Calculations on CaHN (space group Pnma) with GW (G₀W₀@PBE) yield a calculated bandgap energy of 3.7 eV.

With HSE03, we obtain for Au2Se (space group P-3m1) a calculated bandgap energy of 0.0 eV.

With HSE06 hybrid DFT, we obtain for SnSiO4 (space group P2/c) a calculated bandgap energy of 4.6 eV.

With HSEsol, we obtain for Bi2In2S5 (space group P-3m1) (with the lattice vectors of In2Bi2Se5) a calculated bandgap energy of 0.0 eV.

Calculations on In2Zn2MgO6 (space group R3m) (with the lattice vectors of CdZn2In2O6) with HSE06 hybrid DFT yield a calculated bandgap energy of 2.2 eV.

With HSE06+D3, we obtain for Zn2Al2Se5 (space group P-3m1) a calculated bandgap energy of 1.3 eV.

With DFT (PBEsol), we obtain for Al6GaBN8 (space group F-43m) (under 4.5 GPa) a calculated bandgap energy of 3.1 eV.

With r2SCAN meta-GGA, we obtain for Mg4TeO7 (space group R3) a calculated bandgap energy of 2.6 eV.

With DD-r2SCANH, we obtain for CdAs2 (space group I4_122) ((110) biaxial strain, ε = -4.5%) a calculated bandgap energy of 1.1 eV. Measurements on unstrained CdAs2 (I4122) find a band gap of 1.0 eV (approximate value, crystalline).

With HSE06 hybrid DFT, we obtain for AgLiCdO2 (space group C2/m) (on the lattice of NaLiCdO2) a calculated bandgap energy of 1.3 eV.

With SCAN0, we obtain for ZnCaOS (space group P6_3mc) (under uniaxial strain of +0.75% in the [11-20] direction) a calculated bandgap energy of 5.0 eV. Experiment gives unstrained ZnCaOS (hexagonal, P63mc) a band gap of 3.7 eV.

Calculations on TaV5C3 (space group R3) (on the lattice of TaNb5C3) with DFT (PBEsol) yield a calculated bandgap energy of 0.0 eV.